Calculations on orthorhombic Ba3SiO (Pnma, No. 62) with r²SCAN+rVV10 yield an average surface energy of the equilibrium crystal shape of 0.61 J m⁻², an area fraction of the dominant facet family in the Wulff shape of 62 %, a particle flatness (Wulff model) of 1.03, an elongation of the equilibrium morphology of 1.03, a sphericity of the Wulff shape of 0.92 and a 5 nm particle formation energy of -1.296 eV per atom. Calculations on trigonal Ti10C9Bi (P3m1, No. 156) with r2SCAN yield an average surface energy of the equilibrium crystal shape of 0.31 J m⁻², an area fraction of the dominant facet family in the Wulff shape of 93 % and an elongation of the equilibrium morphology of 1. Calculations on hexagonal potassium titanium antimonide KTi6Sb8 (P6/mmm, No. 191) with r2SCAN yield an average surface energy of the equilibrium crystal shape of 0.28 J m⁻², an area fraction of the dominant facet family in the Wulff shape of 74 %, a particle flatness (Wulff model) of 6, an elongation of the equilibrium morphology of 1, a sphericity of the Wulff shape of 0.57 and a 5 nm particle formation energy of -0.402 eV per atom. Calculations on monoclinic mercury aluminum telluride Hg2Al2Te5 (C2, No. 5) with r²SCAN+rVV10 yield an average surface energy of the equilibrium crystal shape of 0.41 J m⁻². Calculations on double perovskite Ba2MgTeO6 with r2SCAN yield an average surface energy of the equilibrium crystal shape of 1.22 J m⁻², an area fraction of the dominant facet family in the Wulff shape of 50 %, a particle flatness (Wulff model) of 1, an elongation of the equilibrium morphology of 1, a sphericity of the Wulff shape of 0.97 and a 5 nm particle formation energy of -2.394 eV per atom. With r2SCAN, we obtain for tetragonal cobalt niobium telluride Co4NbTe4 (I4/m, No. 87) an average surface energy of the equilibrium crystal shape of 0.25 J m⁻², an area fraction of the dominant facet family in the Wulff shape of 87 %, a particle flatness (Wulff model) of 1, an elongation of the equilibrium morphology of 3.98, a sphericity of the Wulff shape of 0.70 and a 5 nm particle formation energy of -0.100 eV per atom. With r2SCAN, we obtain for Ba7Ru8O32 (P1) an average surface energy of the equilibrium crystal shape of 0.28 J m⁻², an area fraction of the dominant facet family in the Wulff shape of 28 %, a particle flatness (Wulff model) of 1.25, an elongation of the equilibrium morphology of 1.31, a sphericity of the Wulff shape of 0.87 and a 5 nm particle formation energy of -1.637 eV per atom. With r2SCAN, we obtain for tetragonal iron arsenide Fe5As4 (I4/m, No. 87) an average surface energy of the equilibrium crystal shape of 0.71 J m⁻², an area fraction of the dominant facet family in the Wulff shape of 69 %, a particle flatness (Wulff model) of 1, an elongation of the equilibrium morphology of 1.73, a sphericity of the Wulff shape of 0.84 and a 5 nm particle formation energy of 0.003 eV per atom. With r2SCAN, we obtain for hexagonal hafnium indium boride Hf5In2B8 (P-6m2, No. 187) an average surface energy of the equilibrium crystal shape of 0.98 J m⁻², an area fraction of the dominant facet family in the Wulff shape of 74 %, a particle flatness (Wulff model) of 5.48, an elongation of the equilibrium morphology of 1, a sphericity of the Wulff shape of 0.59 and a 5 nm particle formation energy of -0.726 eV per atom. With r2SCAN, we obtain for rhombohedral lanthanum cerium oxide LaCeO2 (R-3m, No. 166) an average surface energy of the equilibrium crystal shape of 0.98 J m⁻², a particle flatness (Wulff model) of 1.04, an elongation of the equilibrium morphology of 1, a sphericity of the Wulff shape of 0.90 and a 5 nm particle formation energy of -2.940 eV per atom. Calculations on Na2Sc24Sb6N21 (P-31m) with r2SCAN yield an average surface energy of the equilibrium crystal shape of 0.79 J m⁻², an area fraction of the dominant facet family in the Wulff shape of 60 %, a particle flatness (Wulff model) of 2.93, an elongation of the equilibrium morphology of 1, a sphericity of the Wulff shape of 0.71 and a 5 nm particle formation energy of -1.721 eV per atom. With r2SCAN, we obtain for rhombohedral barium iridium oxide Ba3IrO6 (R-3c, No. 167) an average surface energy of the equilibrium crystal shape of 0.71 J m⁻², an area fraction of the dominant facet family in the Wulff shape of 52 %, a particle flatness (Wulff model) of 1.18, an elongation of the equilibrium morphology of 1, a sphericity of the Wulff shape of 0.92 and a 5 nm particle formation energy of -2.125 eV per atom. Calculations on hexagonal CsZr9O6N6 (P-62m, No. 189) with r2SCAN yield an average surface energy of the equilibrium crystal shape of 0.58 J m⁻², an area fraction of the dominant facet family in the Wulff shape of 71 %, a particle flatness (Wulff model) of 5, an elongation of the equilibrium morphology of 1, a sphericity of the Wulff shape of 0.62 and a 5 nm particle formation energy of -2.425 eV per atom. With r²SCAN+rVV10, we obtain for tetragonal potassium zinc telluride K2Zn5Te6 (P-4m2, No. 115) an average surface energy of the equilibrium crystal shape of 0.33 J m⁻², an area fraction of the dominant facet family in the Wulff shape of 41 %, a particle flatness (Wulff model) of 1.74, an elongation of the equilibrium morphology of 1, a sphericity of the Wulff shape of 0.87 and a 5 nm particle formation energy of -0.585 eV per atom. With r²SCAN+rVV10, we obtain for cubic Cs3SbO3 (P213, No. 198) an average surface energy of the equilibrium crystal shape of 0.34 J m⁻², a particle flatness (Wulff model) of 1, an elongation of the equilibrium morphology of 1, a sphericity of the Wulff shape of 0.92 and a 5 nm particle formation energy of -1.634 eV per atom. Calculations on monoclinic gallium oxide with r2SCAN yield an average surface energy of the equilibrium crystal shape of 0.94 J m⁻², an area fraction of the dominant facet family in the Wulff shape of 42 %, a particle flatness (Wulff model) of 1.49, an elongation of the equilibrium morphology of 1.29, a sphericity of the Wulff shape of 0.82 and a 5 nm particle formation energy of -1.997 eV per atom. Calculations on Ti3Hg2B4 (P-3m1) with r²SCAN+rVV10 yield an average surface energy of the equilibrium crystal shape of 1.91 J m⁻², an area fraction of the dominant facet family in the Wulff shape of 41 %, a particle flatness (Wulff model) of 1.87, an elongation of the equilibrium morphology of 1, a sphericity of the Wulff shape of 0.87 and a 5 nm particle formation energy of -0.579 eV per atom. With r²SCAN+rVV10, we obtain for monoclinic cesium bismuth selenide Cs3BiSe4 (P21/c, No. 14) an average surface energy of the equilibrium crystal shape of 0.26 J m⁻², an area fraction of the dominant facet family in the Wulff shape of 37 %, a particle flatness (Wulff model) of 1.14, an elongation of the equilibrium morphology of 1.06, a sphericity of the Wulff shape of 0.92 and a 5 nm particle formation energy of -0.937 eV per atom. With r2SCAN, we obtain for CsSc3O5 (P21/m) an average surface energy of the equilibrium crystal shape of 0.71 J m⁻², an area fraction of the dominant facet family in the Wulff shape of 37 %, a particle flatness (Wulff model) of 1.64, an elongation of the equilibrium morphology of 1.38, a sphericity of the Wulff shape of 0.84 and a 5 nm particle formation energy of -3.316 eV per atom. Calculations on orthorhombic Gd3SbO7 (Cmcm, No. 63) with r2SCAN yield an average surface energy of the equilibrium crystal shape of 1.18 J m⁻², an area fraction of the dominant facet family in the Wulff shape of 56 %, a particle flatness (Wulff model) of 1.12, an elongation of the equilibrium morphology of 1.19, a sphericity of the Wulff shape of 0.87 and a 5 nm particle formation energy of -3.017 eV per atom. Calculations on hexagonal Rb3Ni3In5 intermetallic (P-6m2, No. 187) with r²SCAN+rVV10 yield an average surface energy of the equilibrium crystal shape of 0.22 J m⁻², an area fraction of the dominant facet family in the Wulff shape of 68 %, a particle flatness (Wulff model) of 5.03, an elongation of the equilibrium morphology of 1 and a 5 nm particle formation energy of -0.080 eV per atom. With r²SCAN+rVV10, we obtain for rhombohedral Sr3Pt2Sb2HI (R3m, No. 160) (remark: with most of the surface rearranged) an average surface energy of the equilibrium crystal shape of 0.69 J m⁻², an area fraction of the dominant facet family in the Wulff shape of 27 %, a particle flatness (Wulff model) of 1.53, an elongation of the equilibrium morphology of 1, a sphericity of the Wulff shape of 0.92 and a 5 nm particle formation energy of -1.007 eV per atom. Calculations on hexagonal HfTi2Nb2Sn2B8 (P-6m2, No. 187) with r2SCAN yield an average surface energy of the equilibrium crystal shape of 0.58 J m⁻², an area fraction of the dominant facet family in the Wulff shape of 83 %, a particle flatness (Wulff model) of 9.01, an elongation of the equilibrium morphology of 1 and a sphericity of the Wulff shape of 0.46. With r²SCAN+rVV10, we obtain for hexagonal CsInB2N2 (P-6m2, No. 187) an average surface energy of the equilibrium crystal shape of 0.25 J m⁻², an area fraction of the dominant facet family in the Wulff shape of 84 %, a particle flatness (Wulff model) of 10.87, an elongation of the equilibrium morphology of 1 and a sphericity of the Wulff shape of 0.43.